Compound, Space group, Case, Theory, Remark, Result
clean Si(001)-2×1, -, "band of the Sb-H stretch of SbH2 bonded to Si (the higher in wavenumber of 2 such; one mode per cell) at the reacting site after the step SbH3(g) → SbH2* + H* (at the two atoms of one dimer (bare Si and bare Si)), 2.4 nm² cell", rev-vdW-DF2, the product may have lower forms, average length of the bonds undergoing the stretching vibration 1.745 Å
reaction H₂* + Br* → HBr* + H* on Si-terminated Mo₃Si(110), -, -, harmonic transition-state theory on rev-vdW-DF2, this method missed its lab check on barriers, "log10 of the forward rate constant in site⁻¹ s⁻¹ at 200 °C and unit coverages 1.1; log10 of the forward rate constant in site⁻¹ s⁻¹ at 300 °C and unit coverages 3.3; log10 of the forward rate constant in site⁻¹ s⁻¹ at 400 °C and unit coverages 4.9; log10 of the reverse rate coefficient in s⁻¹ per surface site at 300 °C, for unit coverages of the reacting species 13.1"
zinc-blende GaAs, "F4̄3m, No. 216", Cᵢ center, r2SCAN with HSE06 band edges, "a lower state may be missing; spin-orbit coupling matters here, and is left out", (1+/0) CTL above the VBM 0.44 eV; (1+/0) CTL below the CBM 0.92 eV; (0/1-) CTL above the VBM 1.02 eV; (0/1-) CTL below the CBM 0.34 eV
amorphous 3:1:1 indium-gallium-zinc oxide, -, "Ga atom (neighbours O at 1.86, 1.90, 1.97 and 2.03 Å; H at 1.67 Å; nearest metal Zn at 2.94 Å; 1.67 Å from the defect) at an O vacancy holding two H (charge +2; as one H on metal and a hydroxyl; the missing O was bonded to 3 In and 1 Ga; nearest metals Ga at 1.7 Å, In at 2.3 Å, In at 2.6 Å, In at 2.9 Å and In at 3.3 Å)", r²SCAN, "not checked against measurements; a learned potential made the glass; without the cell's charged background, about 0.2 eV higher per unit of positive charge; with the core hole its sign may differ", "initial-state contribution to the Ga 1s binding energy shift from the average over Ga atoms in the defect-free film 0.34 eV; Ga 1s binding energy shift in the initial-state approximation, relative to the same atom without the defect 0.27 eV"
the reaction CHCHCHCHCHO* + O* → CHCHCHCCHO* + OH* on Ir(111), -, -, optB88-vdW//rev-vdW-DF2, the same calculation in rev-vdW-DF2 missed its lab check, activation energy relative to the separately adsorbed reactants 1.21 eV
amorphous 3:1:2 indium-gallium-zinc oxide, -, "24 Zn atoms, defect-free, quenched sample 6", HSE06 on r2SCAN geometries, such values missed their lab check; a learned potential made the glass, average magnitude of the ⁶⁷Zn quadrupole coupling constant C_Q over all Zn atoms 18.6 MHz; mean absolute ⁶⁷Zn quadrupolar coupling constant C_Q over the 15 sites coordinated by 4 O atoms 21.4 MHz; mean absolute ⁶⁷Zn quadrupolar coupling constant C_Q over the 7 sites coordinated by 5 O atoms 13.9 MHz
reaction TaCp(CO)4(g) + 2 SiHCl3(g) + 9/2 H2(g) → TaSi2(s) + 5/2 C2H4(g) + 4 CO(g) + 6 HCl(g), -, -, CCSD(T) with measured sublimation enthalpies and rev-vdW-DF2's formation energy of the solid, -, 298 K reaction enthalpy 5.13 eV
bare W(110), -, "reaction AlMe2(OiPr) → AlC4H10O* + CH3* (AlMe2(OiPr) = isopropoxodimethylaluminium) at a full inhibitor layer of butanethiol (bound by BuSH → C4H9* + S* + ½ H2; 2.7 per nm²), 1.48 nm² cell, gas at 10 Pa", transition-state theory on r2SCAN+rVV10, "not checked against measurements; from a constrained structure, not a true saddle; the inhibitors move aside, over an unknown barrier; the product can fall back, so it assumes a further step that takes 1 s; the top may be a constrained point on the way into the layer; with estimated vibrations", "log₁₀ of the net reaction rate per surface site (s⁻¹) at 150 °C, side reactions ignored -1.1; log₁₀ of the net reaction rate per surface site (s⁻¹) at 250 °C, side reactions ignored -1.4; log₁₀ of the net reaction rate per surface site (s⁻¹) at 350 °C, side reactions ignored -2.7"
hydrogenated amorphous silicon nitride (SiN:H) with 20% H (modelled as Si44N62H26), -, "reaction Si-H + H2 → Si-H + H2 of one molecule with one Si-H bond, at one 1.47 Å bond picked for a low product, with the attacked Si bonded to 1 H and 3 N, and the leaving H to 1 Si", r2SCAN on r2SCAN+rVV10 geometries, "barely checked against measurements; the glass is a bond-switching model; other bonds change too; probably about 0.2 eV too low, to judge by coupled cluster on molecules", ETS (vs. free gas + empty glass) 2.52 eV; barrier to reaction from the molecule's energetically most favourable state beside the bond 2.58 eV
L12 Pd₃La, "Pm3̄m, No. 221", r2SCAN structure, r2SCAN + Boltzmann transport with a constant mean free path, not checked against measurements, "transverse Lorentz-force magnetoresistance Δρ/ρ (mean over three axes, B × MFP = 100 T nm) 0.18 %; transverse Lorentz-force magnetoresistance Δρ/ρ (mean over three axes, B × MFP = 1000 T nm) 12 %; longitudinal Lorentz-force magnetoresistance Δρ/ρ0 (three-axis mean, B × mean free path = 100 T nm) 0.23 %; longitudinal Lorentz-force magnetoresistance Δρ/ρ0 (three-axis mean, B × mean free path = 1000 T nm) 14 %"
wurtzite Al₀.₆₇Sc₀.₃₃N(0001) thin-film capacitor with its top and bottom Mo(110) electrodes shorted together, -, "8 cation planes thick, ordered alloy with zigzag chains of the rarer cation, bcc Mo strained to fit the film, abrupt single-domain model, with 1 N added for each outermost cation at its top interface", PBEsol with a finer k-mesh on r2SCAN+rVV10 geometries, not checked against measurements; an electrode reconstructed, energy per unit area for upward polarization relative to downward -1.79 J/m²
"NH₂/NH-terminated amorphous Si₃N₄ (4.3 NH₂/nm², 4.3 NH/nm²)", -, "reaction N-H* + Hf(NMe2)4 → N-Hf(NMe2)3* + HNMe2 (Hf(NMe2)4 = tetrakis(dimethylamido)hafnium) at a full inhibitor layer of butanal (bound by butanal → C4H8O*; 0.9 per nm²), 1.16 nm² cell, gas at 10 Pa", transition-state theory on rev-vdW-DF2//r2SCAN+rVV10, not checked against measurements; its edge-sharing tetrahedra may be unusually reactive; one patch of a glass that a learned potential made; the slab has a lower form; with estimated vibrations, Arrhenius activation energy for reaction from the adsorbed state (250 °C) 0.24 eV; log10(k/s⁻¹) from the adsorbed state at 250 °C 10.8; common logarithm of the rate coefficient for the reverse process (per second) at 250 °C 12.0; log10 of the reaction probability per surface collision at 250 °C -5.9
gas-phase dissociation SiMe3(OCH2CF3)⁺ → SiMe2(OCH2CF3) + CH3⁺, -, -, ωB97M-V//ωB97X-D3(BJ), not checked against measurements, 0 K dissociation energy 4.41 eV
a-Ga₂O₃:H_i, -, "180-atom sample no. 7, Fermi level at the conduction band minimum, against ½H2", r²SCAN, a learned potential made the glass; not checked against measurements, "E_f at the most stable site (q = +1) -0.47 eV; formation energy of the charge -1 defect at its most stable site, with only hydrides counted in the -1 state 0.50 eV"
LaRu2Ge2, I4/mmm, r2SCAN structure, GGA-PBEsol, -, average carrier speed at the Fermi level 5.48 ×10⁵ m/s
free pair of neutral boron and technetium atoms, -, "lowest electronic state found, head-on collision, by centre-of-mass energy", scalar-relativistic MP2, not checked against measurements, internuclear separation at closest approach for E = 1 eV 1.321 Å; internuclear separation at closest approach for E = 3 eV 1.273 Å; internuclear separation at closest approach for E = 10 eV 1.162 Å; internuclear separation at closest approach for E = 30 eV 1.005 Å; internuclear separation at closest approach for E = 100 eV 0.784 Å; internuclear separation at closest approach for E = 300 eV 0.578 Å
ZrF₄(100) in the β phase, -, "reaction Zr* + 4 F* + HCl(g) → Zr vacancy + ZrF3Cl(g) + HF(g) at a top Zr atom (originally bonded to 6 F), 1.54 nm² cell", RPBE//r2SCAN+rVV10, r2SCAN+rVV10 missed its lab check on which materials etch, overall reaction energy per removed atom 0.88 eV
face-centered cubic Co, -, Mo(Co) center, GGA-PBEsol, the same calculation in RPBE missed its lab check, "elastic dipole P, with Pij = P δij (positive for expansion of the host) 3.9 eV"
In₂O₃ with an amorphous structure, -, "O atom (neighbours In at 2.07 Å (which has 5 O), In at 2.08 Å (6 O), In at 2.14 Å (6 O)), defect-free, quenched sample 2, 1 eV broadening, energy scale calibrated to ZnO's measured peak", LAK with a full core hole on r2SCAN geometries, such values missed their lab check; a learned potential made the glass, O K-edge absorption threshold (taken at a cross-section of 0.25 Mb) 531.45 eV; normalized first moment of the O K-edge XAS spectrum over 528–548 eV 538.09 eV; oxygen K-edge absorption peak energy (1st of 3 peaks) 534.0 eV; energy of the 2nd of 3 peaks in the O K-edge XANES 535.7 eV; O K-edge absorption peak energy (3rd of 3 peaks) 538.1 eV
N dangling bond (backed by two Si) near the interface of nitrided SiO2 on Si0.75Ge0.25(110) strained to Si, -, "0.3 Å into the amorphous SiO2 from interface 2, total charge 0, reaction: N• + H2 → N-H + H", HSE06 + transition-state theory with a kT/h prefactor, "one path at one site in one model; the released atom ends up bonded, not free; the reactants have a lower arrangement; not checked against measurements", log10 of the ZPE-corrected forward rate constant in s⁻¹ at 125 °C 7.2; log10 of the ZPE-corrected forward rate constant in s⁻¹ at 400 °C 9.8
gaseous AlCl3(py), -, name: trichloro(pyridine)aluminium, ωB97M-V//ωB97X-D3(BJ), -, carbon 2p content of the orbital containing the added electron in the relaxed negative ion 74 %; nitrogen 2p content of the orbital containing the added electron in the relaxed negative ion 22 %; RMS radius of the excess-electron orbital in the relaxed anion 2.0 Å
a Ga dangling bond (backed by three N) with Si in place of the Ga near the interface of SiO2 on the polar faces of GaN, -, "0.6 Å into the GaN from interface 1, the Ga face, (0001), of GaN against SiO2", HSE06, one site in one model, "total spin magnetisation in charge state 0 0.00 μ_B; minimum bond length at the Si atom (Si–N bond), charge state 0 1.879 Å; IAO charge on the silicon atom (q = 0) 0.72 e"
free-standing brookite TiO₂ nanosheet with (100) faces and 2 cation layers, -, "indexed on a 9.2 × 5.4 × 5.1 Å cell, bare", PBEsol on r2SCAN+rVV10 geometries, not checked against measurements; these methods wrongly put other TiO2 phases below rutile, "E_bulk(parent crystal) − E_bulk(rutile, P42/mnm) -41.9 meV per cation"
fluorine substituting for oxygen in amorphous indium zinc oxide with In:Zn = 5:1, -, "at an O site originally bonded to In at 2.09 Å, In at 2.10 Å, In at 2.16 Å", HISS, "a learned potential made the glass; not checked against measurements; one site in one model; may include the glass's own relaxation; the ion has left its site, so it's more like an interstitial near a neutral vacancy", (1+/1-) CTL below the CBM -0.82 eV
the gas-phase reaction CuCl → Cu + Cl, -, -, ωB97M(2)//PBE0-D3(BJ), -, reaction enthalpy at 298 K 366.8 kJ/mol
SiMe3Cl adsorbed on bare rutile SnO2(110), -, "coverage 0.78 per nm², intact", ωB97M-V//r2SCAN+rVV10, "not checked against measurements; depends on the slab's thickness; at best metastable, as a reacted form is lower in r2SCAN+rVV10", E_ads (negative for stable adsorption) -1.40 eV
ZrN, "Fm3̄m, No. 225", "Ag diffusion via vacancies, on Zr's site, paired with a vacancy of Zr", r²SCAN, not checked against measurements, solute–vacancy binding enthalpy at 0 K (positive when the pair is bound) -0.01 eV
normal Al-O bond near the interface of amorphous Al₂O₃ on bixbyite In₂O₃(001), -, "2.8 Å into the amorphous Al2O3 from interface 1, total charge 0, reaction: Al-O + H2 → Al-H + H-O", HISS, one path at one site in one model; the bonds that change differ from those named; not checked against measurements, "forward activation energy 0.99 eV; activation energy for the reverse reaction, Ea,r 0.84 eV; reaction energy, ΔE 0.15 eV"
a Si dangling bond (backed by three C) with added O near the interface of SiO2 on the polar faces of 4H-SiC, -, "0.8 Å into the 4H-SiC from interface 1, the Si face, (0001), of 4H-SiC against SiO2", TASK, one site in one model; a metastable level in HSE06; a lower structure may be missing; the passivant also bonds to other atoms; the defect moves or rebonds away from this site; the same calculation in HSE06 missed its lab check, +1/0 trap level above the valence band edge of 4H-SiC 0.08 eV
CoH(PF₃) on Al/Co-terminated CoAl(110), -, -, rev-vdW-DF2, "a ligand is bound by another atom than usual; the program warned about an electronic state; some starts fell apart, so it may be short-lived", r(Co–H) within the adsorbate 1.69 Å
an extra Na atom in amorphous MgSiO3, -, "charge +1, mean over cells", r²SCAN, a learned potential made the glass, "Bader charge of Na at the start of migration 0.90 e; total magnetisation at the starting point of the migration path 0 μ_B; Na nearest-neighbor distance before migration 2.25 Å; E_strain(IS) of the amorphous host, migration 0.40 eV"
Ge-Si bond breaking by F⁻(aq) in SiGe modeled as a GeH₂(SiH₃)-SiH₃ cluster, -, "3 further explicit waters, etchant at 1 mol/L, direct path with no adduct", B3LYP-D4/C-PCM, this method missed its lab check; ωB97M-V's barriers for Ge and SiGe are far above those from measured etch rates, free energy rise between the two structures that determine the ωB97M-V barrier (25 °C) 187.2 kJ/mol